Simulation summary

rev-vdW-DF2 predicts that MoOCl4 adsorbed on the Cl-precovered (6.5 nm⁻²), Si-terminated (112) surface of tetragonal MoSi2 (slab area 1.24 × 10⁻¹⁴ cm² per cell) (remark: the surface itself rearranges; the layer rearranges into a higher form than its reference, and a lower one may exist; an adsorbed state may be short-lived; may include a further rebuilding of the surface) has a minimum adsorbate–surface Cl–Si distance of 2.19 angstrom, a r_max(Mo–Cl), adsorbate-internal bonds of 2.72 angstrom and an intramolecular Mo–O bond length of the adsorbed species of 1.69 angstrom.
rev-vdW-DF2 gives atomic Cl adsorbed on Si-terminated NiSi2(111) precovered with 5.2 CH2CHCH2 per nm² (1.15 nm² cell) (remark: the surface itself rearranges; the layer has a lower arrangement that the search missed; the search may have missed a lower arrangement of the layer) a minimum adsorbate–surface Cl–Si distance of 2.17 angstrom.